Calculated properties

## dried amorphous SiO2, with strained, exposed Si and 1.4 free OH per nm², reaction O-H* + Ge2H6 → O-GeH2(GeH3)* + H2, 1.45 nm² cell
ωB97M-V//r²SCAN+rVV10 results
remark: r2SCAN+rVV10 missed its lab check on barriers; one patch of a glass that a learned potential made; the slab has a lower form
E$_{TS}$ − E$_{IS}$, with the adsorbed state as initial state (IS): 2.17 eV
E$_{TS}$ relative to the separated reactants: 1.58 eV

## β-Si3N4(0001) with 6.0 NH2 and 6.0 NH per nm², reaction N-H* + SiH2Cl2 → N-SiH2Cl* + HCl (first ligand exchange), 1.50 nm² cell
RPBE//r²SCAN+rVV10 results
remark: r2SCAN+rVV10 missed its lab check on barriers; the saddle may be that of another motion
surface reaction barrier from the adsorbed reactant, E$_{act}$: 0.39 eV
E$_{TS}$ relative to separated reactants: 0.86 eV
E$_{a}$,rev (from adsorbed products): 0.38 eV
energetic span of the reaction path, desorption included (largest rise from any state to a later one): 0.86 eV

## otherwise bare Si(001)-2×1 with a single-atomic-layer Ge termination, reaction SiHCl* → Si* + HCl(g) (elimination from an adsorbed fragment; the group's Cl leaves with one of its own H atoms) bridging neighbouring atoms of two dimers in one row (Ge and Ge), surface cell area 2.36 nm²
rev-vdW-DF2//r²SCAN+rVV10 results
remark: not checked against measurements; a lower path may exist; the products lie above the transition state; the saddle covers only part of the step
activation energy from the start of the reaction path: 0.80 eV
energetic span of the reaction path, desorption included (largest rise from any state to a later one): 1.55 eV

## hydroxylated monoclinic HfO2(-111), with 2.3 terminal OH and 2.3 bridging OH per nm², reaction O-H* + AlMe2(OiPr) → O-AlMe(OiPr)* + CH4 (first ligand exchange), 1.31 nm² surface cell
HSE06-D3(BJ)//r²SCAN+rVV10 results
remark: r2SCAN+rVV10 missed its lab check on barriers
E(TS) − E(adsorbed reactants): 0.68 eV
TS energy relative to isolated reactants: -2.71 eV
activation barrier for the reverse reaction, starting from the adsorbed products: 1.95 eV

## Si(100)-(2×1), with one H on each dimer atom, etch step (*O)2(*SiH)SiH + H(g) → (*O)2SiH2 + *SiH• (H• breaking the Si-Si dimer bond; O inserted in two of its back bonds), 1.18 nm² cell
r²SCAN+rVV10 results
remark: this method missed its lab check on barriers; no saddle was found; semilocal DFT tends to lower or remove radicals' barriers
activation energy from the initial state: 0.00 eV